InAlMgO₄ (space group R3m)
functional: SevenNet-0 (machine-learned potential)
softest optical mode frequency at q = 0 (negative if unstable): 111.4 1/cm